Within r2SCAN, tetragonal K3CuS2 [I4_1/amd, #141] is found to have a mean electron effective mass of 0.44 m_e.
MgZnO2 [C2/m] was studied in r2SCAN, where its mean electron effective mass equals 0.30 m_e.
GeBi2Te4 [R-3m] (-3.6% uniaxial strain along [11-20]) was studied in TASK, where its mean electron effective mass equals 0.20 m_e.
orthorhombic Ga6AlPSb6 [Imm2, #44] was studied in PBEsol (remark: doubtful: the gap is so narrow that the bands may be inverted), where its mean electron effective mass equals 0.03 m_e.